Simulation summary

Cd$_{2}$ZnTe$_{2}$Se [#36] by GW (G0W0 from r2SCAN) → computed band gap 2.0 eV
La$_{6}$NiIr$_{2}$Pt [#146] by r2SCAN → real part of the dielectric function at 633 nm 1.1, imaginary part of the dielectric function at 633 nm 14
Sb$_{3}$SeI$_{7}$ [#156] by r2SCAN+rVV10 → mean energy of the filled iodine 5p states measured from the valence band edge -1.81 eV
hydrogen hexatitanate [#12] by r2SCAN → bulk-to-shear modulus ratio 2.36, longitudinal speed of sound 6.73 km s⁻¹, transverse acoustic velocity 3.50 km s⁻¹, average sound velocity 3.92 km s⁻¹, Debye temperature T$_{D}$ 508 K, theoretical minimum κ$_{L}$ 1.4 W/m-K